With r2SCAN, we obtain for Mg₈Ag₆Zn (R-3, No. 148) a plasma frequency of 6.16 eV, an rms band velocity at the Fermi level of 8.38 ×10⁵ m/s, a bulk resistivity × electron mean free path of 11.6 ×10⁻¹⁶ Ω m², a lowest plasma frequency ωp of 6.01 eV, a maximum plasma energy ħω_p of 6.24 eV and a figure of merit ρλ along the optimal transport axis of 11.6 ×10⁻¹⁶ Ω m².
With r2SCAN, we obtain for Ti₃AlB₄ (Pmmm, No. 47) a plasma frequency of 3.20 eV, an rms band velocity at the Fermi level of 3.43 ×10⁵ m/s, a bulk resistivity × electron mean free path of 18.1 ×10⁻¹⁶ Ω m², a lowest plasma frequency ωp of 2.59 eV, a maximum plasma energy ħω_p of 3.66 eV and a figure of merit ρλ along the optimal transport axis of 15.5 ×10⁻¹⁶ Ω m².